transition-state theory on rev-vdW-DF2//r2SCAN+rVV10 predicts that tetrakis(tert-butoxo)hafnium adsorbed on TiN(111) covered by a complete O layer continuing the N sublattice, with H on one third of the O atoms (lateral cell area: 1.62 nm²) (remark: not checked against measurements; a lower, reacted state exists) has a decadic logarithm of the molecular desorption rate constant in s⁻¹ at 150 °C of 11.6.

r2SCAN+rVV10 predicts that methoxo(methyl)bis(methylcyclopentadienyl)hafnium adsorbed on a full inhibitor layer of butanethiol (bound by BuSH → C4H9S* + ½ H2; 6.1 per nm²), less one molecule per cell, on W(110) (clean surface) (lateral cell area: 1.48 nm²) (remark: not checked against measurements; the reference layer relaxed to a lower form) has an adsorption energy for molecular (undissociated) adsorption, negative if favorable of -0.72 eV.

transition-state theory on HSE06-D3(BJ)//r2SCAN+rVV10 predicts that the reaction O-H* + HfCl4 → O-HfCl3* + HCl at a full inhibitor layer of aniline (bound by aniline + NH2* → C6H6N* + NH3; 3.8 per nm²), less one molecule per cell, on aminated monoclinic HfO2(001), with 3.8 bridging NH2 and 3.8 bridging OH per nm² (1.06 nm² cell, gas at 10 Pa) (remark: not checked against measurements; from a constrained structure, not a true saddle; the products lie above the transition state; the slab has a lower form; with estimated vibrations) has an Arrhenius activation energy referenced to the adsorbed state at 250 °C of 1.15 eV, a log10(k/s⁻¹) from the adsorbed state at 250 °C of 2.5 and a lg of the reactive collision probability at the surface at 250 °C of 0.0.

rev-vdW-DF2//r2SCAN+rVV10 predicts that the reaction Ru(EtCp)2 → C14H17Ru* + H* (by C-H scission; Ru(EtCp)2 = bis(ethylcyclopentadienyl)ruthenium) at a full inhibitor layer of aniline (bound by aniline → C6H6N* + ½ H2; 3.3 per nm²), less one molecule per cell, on Ru(10$\bar{1}$0) (clean surface) (lateral cell area: 0.92 nm²) (remark: not checked against measurements; its electronic state is in doubt; r2SCAN+rVV10's magnetism here may be an artefact) has a TS energy relative to separated reactants of -0.62 eV, a change in transition-state energy due to the inhibitor (inhibited − uninhibited, most favorable site on each) of 2.66 eV and a ΔE, separated reactants → adsorbed products of -1.18 eV.